r2SCAN run on Fe8Hf3Ta (space group R3m, No. 160) finished: maximum ρλ over the transport axes = 16.2 ×10⁻¹⁶ Ω m², transport spin polarization = 9 %
r²SCAN+rVV10 run on C14H24Cu2O22 (space group P-1) finished: electron effective mass me* at 7° from c = 33 mₑ
r2SCAN run on Ga9Hf2Y (space group P4/mmm, No. 123) finished: imaginary part of the interband dielectric function at 3 eV = 17, imaginary part of the interband dielectric function at 5 eV = 10
r2SCAN run on Hf4Fe2Sn5 (space group P2/m) finished: V/N = 20.3 A^3/atom